First-principles data

Q: What does optB88-vdW give for a neutral W vacancy in V3W [P4/mmm] (32-atom cell, W-rich) (remark: doubtful: it includes the strain energy of another functional's geometry)?
A: The formation energy is 2.9 eV.

Q: What does GGA-PBEsol give for substitutional Cd on the Pd site (next to 6 Au and 6 Pd) in Pd-Au compound Pd5Au6 [C2/m] (substituted fraction x = 1/15)?
A: The density of states within about 0.4 eV of the Fermi level is 0.684 states/eV per atom.

Task: estimate the LDA result for Re substituting for Sn in Ca2SnO4 [Pbam] (1 in 4) (remark: doubtful: it includes the strain energy of another functional's geometry).
Answer: substitution energy 1.7 eV

Task: estimate the r²SCAN result for BaAu3Si (barium gold silicide) [R3m].
Answer: density of states within about 0.2 eV of the Fermi level 0.296 states/eV per atom

Task: estimate the MGGAC result for substitutional Al on the Sn site in Ba2TiSnO6 (barium titanium tin oxide) [Fm-3m] (substituted fraction x = 1/4) (remark: doubtful).
Answer: net spin moment of the cell 0.331 μB and largest spin moment on one atom 0.025 μB

Task: estimate the r²SCAN result for a neutral Ba vacancy in ordered Ba0.5Sr0.125Ca0.375 [P4/mmm] (32 atoms/cell).
Answer: density of states within about 0.4 eV of the Fermi level 1.554 states/eV per atom

Q: What does HSE06 give for the (100) face of Co-Sn compound CoSn4 [P4/nbm] (9.3 Å thick)?
A: The work function is 4.3 eV.

Task: estimate the HSE06 result for Be2Ge2PSbAs2 [C2].
Answer: calculated band gap 1.0 eV

Task: estimate the r2SCAN+rVV10 result for a neutral Zr vacancy (next to 8 Fe and 6 Zr) in Zr-Fe-Rh compound Zr3Fe2Rh [P4/mmm] (24 atoms/cell).
Answer: density of states within about 0.4 eV of the Fermi level 0.751 states/eV per atom, spin polarisation near the Fermi level -5.73 %, net spin moment of the cell 10.94 μB and largest spin moment on one atom 2.324 μB

Task: estimate the GGA-PBEsol result for the (11-20) face of ordered GeS0.5Te0.5 [R3m] (6.0 Å thick).
Answer: calculated band gap 0.5 eV

Task: estimate the r²SCAN result for BaTiF6 [Fm-3m].
Answer: volume 22 Å³ per atom

Q: What does GGA-PBEsol give for the V-Pt-Ni compound VPt5Ni6 [Immm]?
A: The lattice constant a is 3.735 Å, the lattice constant b is 7.137 Å, the lattice constant c is 11.29 Å, the density is 15.21 g/cm³, the mean distance to the nearest neighbour is 2.552 Å and the shortest distance between two atoms is 2.509 Å.